Simulation summary

α-alumina, Zr incorporated on the Al sublattice (Zr_Al), neutral, 1 unpaired electron, 1e20 defects/cm³, averaged over directions
functional: HSE06 (partly with r2SCAN force constants) + T-matrix and Boltzmann transport
remark: the same calculation in r2SCAN missed its lab check; leaves out scattering by the defect's spin or reorientation
κ_L reduction at 300 K: 30 %
defect-induced thermal resistivity at 300 K: 11 m K/kW